Computed values

SiON wet-etch step in which H2F3⁻ cleaves the Si-N bond of the model cluster Si(OSiH3)(NH2)2-NHSiH3 in water, 3 added explicit waters, c(etchant) = 1 mol/L, along the associative path by ωB97M-V/SMD//B3LYP-D4 (remark: this method missed its lab check) → ΔE_elec of the product complex vs. separated reactants -201.4 kJ mol⁻¹
aqueous cleavage of the Sn-O bond of Sn(OH)3-OGa(OH)2(H2O) (a cluster model of an oxide of In, Ga, Zn or Sn, such as IGZO or ITO) by H2O2 (keeping its O-O bond), with 3 extra explicit water molecules and 1 M etchant, route where the new group first attaches to the metal by ωB97M-V/SMD//B3LYP-D4 (remark: this method missed its lab check; includes the metal's uptake of water; the metal may hold too few waters; forms with a further bridge, which can be much lower, were left out) → ΔE_elec of the product complex vs. separated reactants -118.8 kJ mol⁻¹
the aqueous cleavage of the Si-Si bond of SiF3-SiH2SiH3 (a cluster model of silicon) by F⁻, 3 further explicit waters, etchant at 1 mol/L, associative path by ωB97M-V/SMD//B3LYP-D4 (remark: this method missed its lab check) → ΔE_elec of the product complex vs. separated reactants -201.0 kJ mol⁻¹
H3O⁺-mediated Ga–As bond hydrolysis in Ga(OH)2(H2O)–AsH2 (GaAs cluster model) in aqueous solution, extra explicit H2O: 2, etchant: 1 mol/L, reaction type: hydrolysis by ωB97M-V/SMD//B3LYP-D4 (remark: this method missed its lab check; includes the metal's uptake of water; the metal may hold too few waters) → ΔE_elec of the product complex vs. separated reactants -64.1 kJ mol⁻¹
Si–Si bond scission by OH⁻ in water for the silicon model cluster Si(SiH3)2(OH)–SiH3, 2 added explicit waters, c(etchant) = 1 mol/L, along the associative path by ωB97M-V/SMD//B3LYP-D4 (remark: this method missed its lab check) → ΔE_elec of the product complex vs. separated reactants -156.1 kJ mol⁻¹
the aqueous cleavage of the Si-O bond of SiF3-OAl(OH)2(H2O) (a cluster model of a silicate of Al) by acid hydrolysis with H3O⁺, 3 further explicit waters, etchant at 1 mol/L, associative path by ωB97M-V/SMD//B3LYP-D4 (remark: this method missed its lab check; includes the metal's uptake of water; the metal may hold too few waters; forms with a further bridge, which can be much lower, were left out) → ΔE_elec of the product complex vs. separated reactants -82.9 kJ mol⁻¹
Si-Si bond rupture of Si(OH)F-Si under attack by F⁻ (with NH4⁺) in aqueous solution, on an edge of a ten-atom cage of silicon with H caps, as on a (100) face (cluster model), with 3 extra water molecules treated explicitly, 1 mol L⁻¹ preassembled etchant, via an associative pathway by ωB97M-V/SMD//B3LYP-D4 (remark: this method missed its lab check) → ΔE_elec of the product complex vs. separated reactants -130.7 kJ mol⁻¹
the aqueous cleavage of the Si-Ge bond of Si(GeH3)3-GeH3 (a cluster model of SiGe) by water (helped by NH3), 3 further explicit waters, etchant at 1 mol/L, associative path by ωB97M-V/SMD//B3LYP-D4 (remark: this method missed its lab check) → ΔE_elec of the product complex vs. separated reactants -61.7 kJ mol⁻¹
H3O⁺-mediated Si–N bond hydrolysis in SiF3–N(CH3)SiH3 (SiCN cluster model) in aqueous solution, 3 added explicit waters, c(etchant) = 1 mol/L, along the associative path by ωB97M-V/SMD//B3LYP-D4 (remark: this method missed its lab check) → ΔE_elec of the product complex vs. separated reactants -116.5 kJ mol⁻¹
aqueous cleavage of the Si-O bond of Si(CH3)2-O in the ring Si(CH3)2O(SiH2O) (a cluster model of a low-k organosilicate) by HF with H3O⁺, with 3 extra water molecules treated explicitly, 1 mol L⁻¹ preassembled etchant, via an associative pathway by ωB97M-V/SMD//B3LYP-D4 (remark: this method missed its lab check) → ΔE_elec of the product complex vs. separated reactants -161.2 kJ mol⁻¹
Si–Si scission by aqueous N(CH3)4⁺/OH⁻ in Si(SiH3)3-SiH3 (Si cluster model), with 3 extra water molecules treated explicitly, 1 mol L⁻¹ preassembled etchant, via an associative pathway by ωB97M-V/SMD//B3LYP-D4 (remark: this method missed its lab check) → ΔE_elec of the product complex vs. separated reactants -106.7 kJ mol⁻¹
Si–Si bond scission by aqueous OH⁻ in SiF3-Si(SiH3)2GeH3 (SiGe cluster model), 3 added explicit waters, c(etchant) = 1 mol/L, along the associative path by ωB97M-V/SMD//B3LYP-D4 (remark: this method missed its lab check) → ΔE_elec of the product complex vs. separated reactants -243.2 kJ mol⁻¹
silicon nitride wet-etch step in which aqueous HF with H3PO4 breaks the Si-N bond of the model cluster Si(NHSiH3)2(NH2)-NHSiH3, with 3 extra water molecules treated explicitly, 1 mol L⁻¹ preassembled etchant, via an associative pathway by ωB97M-V/SMD//B3LYP-D4 (remark: this method missed its lab check) → ΔE_elec of the product complex vs. separated reactants -175.0 kJ mol⁻¹
wet-etch step in which aqueous F⁻ together with NH4⁺ breaks the Si-Ge bond of SiH3-GeH3 (cluster model for SiGe), with 3 extra water molecules treated explicitly, 1 mol L⁻¹ preassembled etchant, via an associative pathway by ωB97M-V/SMD//B3LYP-D4 (remark: this method missed its lab check) → ΔE_elec of the product complex vs. separated reactants -76.3 kJ mol⁻¹